Computed values

orthorhombic ordered Cd0.5Mg0.5S0.25Te0.75 (Amm2)
functional: PET-MAD-S 1.6 (machine-learned potential)
enthalpy of formation: -0.90 eV atom⁻¹